BEEF-vdW predicts that triclinic Ta₂P₂SO in #2 has a density of states within about 0.4 eV of the Fermi level of 0.338 states/eV per atom.
BEEF-vdW gives tetragonal MnFe₆Ni₇ in #123 a density of states within about 0.4 eV of the Fermi level of 0.863 states/eV per atom, a spin polarisation near the Fermi level of -13.91 % and a largest spin moment on one atom of 2.575 μB.
BLYP gives cubic LuCu₆Se₈ in #225 a density of states within about 0.4 eV of the Fermi level of 0.327 states/eV per atom.
BLYP predicts that Pb3Au2Zn2P4 in P-3m1 has a density of states within about 0.4 eV of the Fermi level of 0.198 states/eV per atom.